Simulation summary

Calculations on gaseous RuCp2 (name: bis(cyclopentadienyl)ruthenium) with G0W0@ωB97X-D3(BJ)//ωB97X-D3(BJ) (remark: not checked against measurements) yield a BE of occupied level 13 (levels counted from the highest, degeneracies grouped) of 26.8 eV.
Calculations on gaseous Ta(NH2)5 (name: pentaamidotantalum) with G0W0@ωB97X-D3(BJ)//ωB97X-D3(BJ) (remark: not checked against measurements) yield a BE of occupied level 13 (levels counted from the highest, degeneracies grouped) of 25.3 eV and a BE of occupied level 14 (levels counted from the highest, degeneracies grouped) of 25.8 eV.
Calculations on gaseous Mo(C2Me2)(CO)4 (name: (2-butyne)tetracarbonylmolybdenum) with G0W0@ωB97X-D3(BJ)//ωB97X-D3(BJ) (remark: not checked against measurements) yield a BE of occupied level 13 (levels counted from the highest, degeneracies grouped) of 15.8 eV, a BE of occupied level 14 (levels counted from the highest, degeneracies grouped) of 16.2 eV, a BE of occupied level 15 (levels counted from the highest, degeneracies grouped) of 16.6 eV, a BE of occupied level 16 (levels counted from the highest, degeneracies grouped) of 18.3 eV, a BE of occupied level 17 (levels counted from the highest, degeneracies grouped) of 18.8 eV and a BE of occupied level 18 (levels counted from the highest, degeneracies grouped) of 19.0 eV.
Calculations on gaseous ReOBr (name: bromooxorhenium) with G0W0@ωB97X-D3(BJ)//ωB97X-D3(BJ) (remark: not checked against measurements) yield a BE of occupied level 13 (levels counted from the highest, degeneracies grouped) of 24.5 eV and a BE of occupied level 14 (levels counted from the highest, degeneracies grouped) of 29.3 eV.
With G0W0@ωB97X-D3(BJ)//ωB97X-D3(BJ), we obtain for gaseous MoCp2Me2 (name: bis(cyclopentadienyl)dimethylmolybdenum) (remark: not checked against measurements) a BE of occupied level 13 (levels counted from the highest, degeneracies grouped) of 17.6 eV, a BE of occupied level 14 (levels counted from the highest, degeneracies grouped) of 18.0 eV, a BE of occupied level 15 (levels counted from the highest, degeneracies grouped) of 18.4 eV, a BE of occupied level 16 (levels counted from the highest, degeneracies grouped) of 20.3 eV, a BE of occupied level 17 (levels counted from the highest, degeneracies grouped) of 20.8 eV and a BE of occupied level 18 (levels counted from the highest, degeneracies grouped) of 22.7 eV.
Calculations on gaseous RhCp(CO)(OH2) (name: aqua(carbonyl)(cyclopentadienyl)rhodium) with G0W0@ωB97X-D3(BJ)//ωB97X-D3(BJ) (remark: not checked against measurements) yield a BE of occupied level 13 (levels counted from the highest, degeneracies grouped) of 16.3 eV, a BE of occupied level 14 (levels counted from the highest, degeneracies grouped) of 17.4 eV, a BE of occupied level 15 (levels counted from the highest, degeneracies grouped) of 17.8 eV, a BE of occupied level 16 (levels counted from the highest, degeneracies grouped) of 17.8 eV, a BE of occupied level 17 (levels counted from the highest, degeneracies grouped) of 17.9 eV and a BE of occupied level 18 (levels counted from the highest, degeneracies grouped) of 20.0 eV.
Calculations on gaseous CrCp(CO)2(NO) (name: dicarbonyl(cyclopentadienyl)(nitrosyl)chromium) with G0W0@ωB97X-D3(BJ)//ωB97X-D3(BJ) (remark: not checked against measurements) yield a BE of occupied level 13 (levels counted from the highest, degeneracies grouped) of 18.5 eV, a BE of occupied level 14 (levels counted from the highest, degeneracies grouped) of 18.6 eV, a BE of occupied level 15 (levels counted from the highest, degeneracies grouped) of 21.3 eV, a BE of occupied level 16 (levels counted from the highest, degeneracies grouped) of 23.1 eV, a BE of occupied level 17 (levels counted from the highest, degeneracies grouped) of 27.6 eV and a BE of occupied level 18 (levels counted from the highest, degeneracies grouped) of 34.3 eV.
With G0W0@ωB97X-D3(BJ)//ωB97X-D3(BJ), we obtain for gaseous GeHFCl (name: chlorofluorogermyl radical) (remark: not checked against measurements) a BE of occupied level 13 (levels counted from the highest, degeneracies grouped) of 36.2 eV.